{"formula": "amorphous oxide with a metal composition of In:Ga:Zn = 4:2:3", "case": "Ga atom (bonded to 4 O; 3.94 Å from the defect) at an O vacancy holding one H (charge +1; as H on metal; the missing O was bonded to 2 In and 2 Zn; nearest metals In at 2.0 Å, Zn at 2.2 Å, In at 2.3 Å, Zn at 2.6 Å and In at 3.4 Å)", "xc": "LAK on r2SCAN geometries", "remark": "such values missed their lab check; a learned potential made the glass", "quadrupole coupling C_Q of ⁷¹Ga [MHz]": -18.8}
{"formula": "amorphous InGaZnO4", "case": "Ga atom (neighbours O at 1.90, 1.91, 1.91 and 2.01 Å; H at 1.73 Å; nearest metal Zn at 3.05 Å; 1.73 Å from the defect) at an O vacancy holding one H (charge +1; as H on metal; the missing O was bonded to 3 In and 1 Ga; nearest metals Ga at 1.9 Å, In at 2.2 Å, In at 2.4 Å, In at 2.6 Å and Ga at 3.6 Å)", "xc": "LAK on r2SCAN geometries", "remark": "such values missed their lab check; a learned potential made the glass", "quadrupole coupling C_Q of ⁷¹Ga [MHz]": 19.9, "field-gradient asymmetry η": 0.20}
{"formula": "amorphous InGaO_x (In/Ga = 2/1)", "case": "Ga atom (bonded to 4 O; 3.48 Å from the defect) at interstitial H (charge -1; as H on metal; nearest metals In at 1.8 Å, In at 2.2 Å, Ga at 2.3 Å, In at 2.6 Å and Ga at 3.5 Å)", "xc": "HSE06 on r2SCAN geometries", "remark": "such values missed their lab check; a learned potential made the glass; usually not the lowest form at this charge", "quadrupole coupling C_Q of ⁷¹Ga [MHz]": 17.3}
{"formula": "amorphous In-Ga-Zn oxide (In:Ga:Zn = 2:2:1)", "case": "Ga atom (bonded to 4 O at 1.84 to 1.85 Å), defect-free, quenched sample 4", "xc": "r2SCAN with semicore states", "remark": "such values missed their lab check; a learned potential made the glass", "quadrupole coupling C_Q of ⁷¹Ga [MHz]": -14.0}
{"formula": "amorphous In-Ga oxide (In:Ga = 1:1)", "case": "Ga atom (bonded to 4 O; 3.34 Å from the defect) at an O vacancy (charge +2; the missing O was bonded to 2 In and 1 Ga; nearest metals In at 2.1 Å, Ga at 2.5 Å, In at 2.6 Å, In at 3.2 Å and In at 3.3 Å)", "xc": "LAK on r2SCAN geometries", "remark": "such values missed their lab check; a learned potential made the glass; includes a lasting rearrangement of the glass", "quadrupole coupling C_Q of ⁷¹Ga [MHz]": 10.4}
{"formula": "amorphous Ga2O3", "case": "Ga atom (bonded to 4 O at 1.80 to 1.94 Å), defect-free, quenched sample 1", "xc": "LAK on r2SCAN geometries", "remark": "such values missed their lab check; a learned potential made the glass", "quadrupole coupling C_Q of ⁷¹Ga [MHz]": -12.4}
{"formula": "amorphous oxide with a metal composition of In:Ga:Zn = 1:2:1", "case": "Ga atom (with a share of the trapped electrons; neighbours O at 1.88, 1.90 and 1.94 Å; nearest metal Ga at 2.52 Å; 1.66 Å from the defect) at an O vacancy (charge 0; the missing O was bonded to 3 Ga; nearest metals Ga at 1.5 Å, Ga at 1.7 Å, Ga at 2.6 Å, Ga at 3.4 Å and Zn at 3.4 Å)", "xc": "HSE06 on r2SCAN geometries", "remark": "such values missed their lab check; a learned potential made the glass", "quadrupole coupling C_Q of ⁷¹Ga [MHz]": -22.1, "field-gradient asymmetry η": 0.64}
{"formula": "amorphous GaZnO_x (Ga/Zn = 2/1)", "case": "Ga atom (bonded to 4 O; 2.77 Å from the defect) at an O vacancy holding one H (charge +1; as H on metal; the missing O was bonded to 2 Ga and 1 Zn; nearest metals Ga at 1.8 Å, Zn at 2.2 Å, Ga at 2.8 Å, Ga at 3.1 Å and Ga at 3.3 Å)", "xc": "LAK on r2SCAN geometries", "remark": "such values missed their lab check; a learned potential made the glass", "quadrupole coupling C_Q of ⁷¹Ga [MHz]": 27.1}